DFT results

r²SCAN gives an ordered alloy with Ni on 1 of 16 Mo sites in Mo [Im-3m] (neutral Mo15Ni cell of symmetry Pm-3m, in tension along [100], other stresses relaxed) a true tensile stress (at 1% tensile strain) of 3.44 GPa, a true tensile stress (at 2.5% tensile strain) of 8.21 GPa, a true tensile stress (at 5% tensile strain) of 15.1 GPa, a true tensile stress (at 7.5% tensile strain) of 20.5 GPa, a true tensile stress (at 10% tensile strain) of 24.4 GPa and a true tensile stress (at 11.2% tensile strain) of 25.3 GPa.